DFT results

formula  system  theory  remark  result
amorphous phase of In-Ga-Zn-O with 1:4:1 cation stoichiometry  H atom (neighbours Ga at 1.54 Å (which has 3 O); nearest O at 2.52 and 2.63 Å) at an O vacancy with one H 4.3 Å away (charge 0; as H on metal; the missing O was bonded to 3 Ga; the metals nearest to the vacant site are Ga at 1.7 Å, Zn at 2.0 Å, In at 2.1 Å, Ga at 3.1 Å and Zn at 3.4 Å)  r2SCAN  not checked against measurements; a learned potential made the glass; this form is never the stable one in HSE06  isotropic ¹H hyperfine coupling 3.0 MHz; principal ¹H hyperfine value (smallest in size) 2.3 MHz; principal ¹H hyperfine value (middle in size) 2.3 MHz; principal ¹H hyperfine value (largest in size) 4.4 MHz
amorphous phase of In-Ga-Zn-O with 1:3:6 cation stoichiometry  H atom (neighbours Ga at 1.64 Å (which has 3 O), In at 2.06 Å (5 O); nearest O at 2.52 and 2.70 Å) at an O vacancy with one H 2.8 Å away (charge 0; as H on metal; the missing O was bonded to 2 In, 1 Ga and 1 Zn; the metals nearest to the vacant site are In at 1.2 Å, Zn at 1.9 Å, Ga at 2.5 Å, In at 3.2 Å and Zn at 3.4 Å)  HSE06 on r2SCAN geometries  not checked against measurements; a learned potential made the glass; it may ionize in a larger cell; this form is never the stable one in HSE06  isotropic ¹H hyperfine coupling 17.6 MHz; principal ¹H hyperfine value (smallest in size) 15.9 MHz; principal ¹H hyperfine value (middle in size) 16.1 MHz; principal ¹H hyperfine value (largest in size) 20.6 MHz
amorphous phase of In-Ga-Zn-O with 1:3:2 cation stoichiometry  H atom (neighbours Ga at 1.58 Å (which has 4 O), Zn at 2.09 Å (4 O); nearest O at 2.66 and 2.70 Å) at an O vacancy with one H 3.6 Å away (charge 0; as H on metal; the missing O was bonded to 1 Ga and 3 Zn; the metals nearest to the vacant site are Zn at 1.4 Å, Ga at 1.8 Å, Ga at 3.2 Å, Zn at 3.4 Å and Ga at 3.6 Å)  HSE06 on r2SCAN geometries  not checked against measurements; a learned potential made the glass; this form is never the stable one in HSE06  isotropic ¹H hyperfine coupling 1.4 MHz; principal ¹H hyperfine value (smallest in size) 0.4 MHz; principal ¹H hyperfine value (middle in size) 0.5 MHz; principal ¹H hyperfine value (largest in size) 3.1 MHz
low-density a-InGaZnO<sub>4</sub> (ρ = 5.53 g/cm³)  H atom (neighbours In at 1.68 Å (which has 3 O); nearest O at 2.36 and 2.58 Å) at an O vacancy with one H 2.4 Å away (charge 0; as H on metal; the missing O was bonded to 2 In and 1 Zn; the metals nearest to the vacant site are In at 1.9 Å, In at 2.3 Å, Zn at 2.4 Å, In at 3.2 Å and Zn at 3.3 Å)  HSE06 on r2SCAN geometries  not checked against measurements; a learned potential made the glass; this form is never the stable one in HSE06  isotropic ¹H hyperfine coupling 62 MHz; principal ¹H hyperfine value (smallest in size) 60.6 MHz; principal ¹H hyperfine value (middle in size) 60.7 MHz; principal ¹H hyperfine value (largest in size) 64.9 MHz
amorphous oxide of Ga and Zn in the atomic ratio 2:1  H atom (neighbours Zn at 1.66 Å (which has 3 O), Ga at 1.83 Å (4 O); nearest O at 2.40 and 2.54 Å) at an O vacancy holding one H (charge 0; as H on metal; the missing O was bonded to 2 Ga and 2 Zn; nearest metals Zn at 1.9 Å, Ga at 2.0 Å, Zn at 2.4 Å, Ga at 2.4 Å and Zn at 3.4 Å)  r2SCAN  not checked against measurements; a learned potential made the glass; it may ionize in a larger cell; this form is never the stable one in HSE06  isotropic ¹H hyperfine coupling 66.3 MHz; principal ¹H hyperfine value (smallest in size) 63.5 MHz; principal ¹H hyperfine value (middle in size) 65.0 MHz; principal ¹H hyperfine value (largest in size) 70.5 MHz
amorphous Ga<sub>2</sub>O<sub>3</sub> (a-Ga<sub>2</sub>O<sub>3</sub>)  H atom (neighbours Ga at 1.67 Å (which has 3 O), Ga at 1.97 Å (4 O); nearest O at 2.50 and 2.51 Å) at an O vacancy holding one H (charge 0; as H on metal; the missing O was bonded to 3 Ga; nearest metals Ga at 1.5 Å, Ga at 1.7 Å, Ga at 2.7 Å, Ga at 2.8 Å and Ga at 3.4 Å)  LAK on r2SCAN geometries  not checked against measurements; a learned potential made the glass; this form is never the stable one in HSE06  isotropic ¹H hyperfine coupling 152 MHz; principal ¹H hyperfine value (smallest in size) 145 MHz; principal ¹H hyperfine value (middle in size) 147 MHz; principal ¹H hyperfine value (largest in size) 164 MHz
amorphous In-Ga-Zn oxide (In:Ga:Zn = 1:1:4)  H that isn't a hydroxyl's at an O vacancy holding one H (charge 0; with one electron trapped on metals)  HSE06 on r2SCAN geometries  not checked against measurements; a learned potential made the glass; such forms are almost never the stable ones; most sites may ionize in a larger cell; some sites have a separate and much higher structure than the next lower charge's  isotropic ¹H hyperfine coupling (mean over 11 sites) 69 MHz; isotropic ¹H hyperfine coupling (lowest of 11 sites) 5.0 MHz; isotropic ¹H hyperfine coupling (highest of 11 sites) 136 MHz; scatter (1σ) of the isotropic ¹H hyperfine coupling (over 11 sites) 50 MHz; isotropic ¹H hyperfine coupling (mean over the 3 sites where it's bonded to 1 In and 1 Zn) 81 MHz; isotropic ¹H hyperfine coupling (mean over the 3 sites where it's bonded to 2 Zn) 75 MHz
amorphous In-Ga-Zn oxide (In:Ga:Zn = 2:3:1)  H atom (neighbours Zn at 1.73 Å (which has 4 O), In at 1.84 Å (5 O); nearest O at 2.42 and 2.50 Å) at an O vacancy with one H 2.3 Å away (charge 0; as H on metal; the missing O was bonded to 2 In and 1 Ga; the metals nearest to the vacant site are Ga at 1.6 Å, In at 1.9 Å, In at 3.3 Å, In at 3.4 Å and Ga at 3.6 Å)  LAK on r2SCAN geometries  not checked against measurements; a learned potential made the glass; this form is never the stable one in HSE06  isotropic ¹H hyperfine coupling 38.2 MHz; principal ¹H hyperfine value (smallest in size) 35.4 MHz; principal ¹H hyperfine value (middle in size) 36.4 MHz; principal ¹H hyperfine value (largest in size) 43.0 MHz
amorphous phase of In-Ga-Zn-O with 10:1:1 cation stoichiometry  H atom (neighbours In at 1.98 Å (which has 5 O), In at 2.00 Å (3 O); nearest O at 2.58 and 2.60 Å) at an O vacancy holding one H (charge 0; as H on metal; the missing O was bonded to 4 In; nearest metals In at 1.9 Å, In at 2.0 Å, In at 2.5 Å, In at 2.9 Å and In at 4.1 Å)  HSE06 on r2SCAN geometries  not checked against measurements; a learned potential made the glass; it may ionize in a larger cell; this form is never the stable one in HSE06  isotropic ¹H hyperfine coupling 280 MHz; principal ¹H hyperfine value (smallest in size) 274 MHz; principal ¹H hyperfine value (middle in size) 275 MHz; principal ¹H hyperfine value (largest in size) 290 MHz
amorphous oxide of In and Ga in the atomic ratio 1:1  H atom (neighbours Ga at 1.57 Å (which has 3 O); nearest O at 2.61 and 2.74 Å) at an O vacancy holding one H (charge 0; as H on metal; the missing O was bonded to 3 In and 1 Ga; nearest metals Ga at 2.1 Å, In at 2.5 Å, In at 2.7 Å, In at 3.2 Å and In at 3.2 Å)  LAK on r2SCAN geometries  not checked against measurements; a learned potential made the glass; this form is never the stable one in HSE06  isotropic ¹H hyperfine coupling 26.5 MHz; principal ¹H hyperfine value (smallest in size) 23.0 MHz; principal ¹H hyperfine value (middle in size) 23.1 MHz; principal ¹H hyperfine value (largest in size) 33.4 MHz